Calculations on MgSrNF (R3m, no. 160) with DFT-r2SCAN yield a formation energy of -1.88 eV atom⁻¹.

With DFT-HSE06, we obtain for ordered Cs<sub>0.5</sub>Na<sub>0.5</sub>S (Imm2, no. 44) a formation energy of -0.87 eV atom⁻¹.

With DFT-PBEsol, we obtain for Li<sub>2</sub>CuBi (Cmcm, no. 63) a formation energy of -0.26 eV atom⁻¹.

With DFT-r2SCAN, we obtain for IrPtGeSi (Pmc2<sub>1</sub>, no. 26) a formation energy of -0.61 eV atom⁻¹.

With DFT-PBEsol, we obtain for Cu<sub>4</sub>SnPbSe<sub>6</sub> (Cm, no. 8) a formation energy of -0.22 eV atom⁻¹.

With DFT-PBEsol, we obtain for Li<sub>2</sub>CdI<sub>4</sub> (I-42m, no. 121) a formation energy of -1.10 eV atom⁻¹.

With DFT-HSE06, we obtain for Ta<sub>2</sub>CoAl<sub>3</sub> (R-3m, no. 166) a formation energy of -0.35 eV atom⁻¹.

Calculations on CdCu<sub>3</sub>O<sub>4</sub> (R3m, no. 160) with DFT (LDA) (remark: doubtful: it includes the strain energy of another functional's geometry) yield a formation energy of -0.72 eV atom⁻¹.

With MACE-MPA-0 (machine-learned potential), we obtain for TiNiCu<sub>2</sub> (P4/nmm, no. 129) a formation energy of -0.17 eV atom⁻¹.

Calculations on HfNiCuIn (F-43m, no. 216) with MS0 yield a formation energy of -0.36 eV atom⁻¹.

With DFT-r2SCAN, we obtain for AlPSSe<sub>3</sub> (P1, no. 1) a formation energy of -0.54 eV atom⁻¹.

With DFT-HSE06, we obtain for MgY2Rh (P4/mmm) a formation energy of -0.57 eV atom⁻¹.

With DFT-r2SCAN, we obtain for Cd<sub>2</sub>Al<sub>2</sub>SiGeN<sub>6</sub> (P1, no. 1) a formation energy of -0.82 eV atom⁻¹.

With DFT (LDA), we obtain for MgZrRuRh (F-43m, no. 216) a formation energy of -0.55 eV atom⁻¹.

With SevenNet-l3i5 (machine-learned potential), we obtain for ScHfB<sub>4</sub> (Immm, no. 71) a formation energy of -0.97 eV atom⁻¹.

Calculations on Ag2SnSSe2 (Cmc21) with DFT-r2SCAN yield a formation energy of -0.30 eV atom⁻¹.